DFT results

compound & space group & system & theory & remark & result \\
\hline
Nb$_{3}$CN$_{2}$ & No. 187 & - & r2SCAN & - & density of states within about 0.4 eV of the Fermi level 0.389 states/eV per atom \\
Ni3Ti-type TiPt$_{3}$ & - & tungsten incorporated on the titanium sublattice (site 1 of 2), 1 in every 8 substituted & r2SCAN & - & density of states within about 0.4 eV of the Fermi level 0.562 states/eV per atom \\
GaTeSiAs & No. 156 & nanosheet, layer count 2 & r2SCAN+D4 & doubtful & calculated smallest direct gap 1.118 eV \\
LaNiAl & No. 14 & gallium incorporated on the aluminum sublattice, 1 in every 8 substituted & PBEsol & - & density of states within about 0.4 eV of the Fermi level 0.633 states/eV per atom \\
AgInSn2 & P4/mmm & (110) surface, 4.7 Å film & r2SCAN & - & calculated band gap 0.00 eV \\
La$_{3}$RhZn$_{3}$Sn$_{2}$ & No. 189 & - & MS-PBEl & - & density of states within about 0.4 eV of the Fermi level 0.430 states/eV per atom \\
Ca$_{2}$FeO$_{3}$Br & No. 129 & nanosheet, layer count 2 & HISS & not the ground state & largest spin moment on one atom 4.091 μB \\
Mg$_{2}$HfPt$_{3}$ & No. 164 & neutral magnesium-site vacancy (next to 3 Hf, 3 Mg and 8 Pt), 36-atom host supercell & r2SCAN & - & mean outward shift of the defect site's first shell of neighbours -0.025 Å; largest shift of a host atom 0.395 Å \\